DFT results

Task: estimate the r²SCAN+rVV10 with HSE06 band edges result for La2O2S (0001) contacted by W2C (101) (remark: this method failed a lab check: a barrier's change between two metals on one substrate).
Answer: n-type Schottky barrier height 1.03 eV and p-type Schottky barrier height 3.05 eV

Q: What does r²SCAN+rVV10 give for a film of In4Sn3O12 (001) on LaOS (111)?
A: The ideal work of separation is 1.17 J m-2, the shortest film–substrate distance is 2.13 Å and the interface dipole Δ is 2.05 eV.

Task: estimate the r²SCAN+rVV10 with HSE06 band edges result for P6/mmm LaZn5(10-10) on Cmc21 Sr2Nb2O7(010) (remark: this method failed a lab check: a barrier's change between two metals on one substrate).
Answer: n-type Schottky barrier height -0.10 eV and p-type Schottky barrier height 4.15 eV

Q: What does r²SCAN+rVV10 give for a film of rhombohedral InSe (0001) on rhombohedral LaAlO3 (0001)?
A: The ideal work of separation is 0.29 J m-2, the shortest film–substrate distance is 3.09 Å and the interface dipole Δ is 0.10 eV.